DFT results

* GaAl5N4P2 in P3m1, no. 156, neutral missing Al atom (site 1 of 5), 36-atom supercell: HSE calculated energy separation between the highest filled and lowest empty states 0.000 eV, total magnetization of the cell 1 Bohr magnetons, largest local spin magnetic moment μ_spin 0.252 Bohr magnetons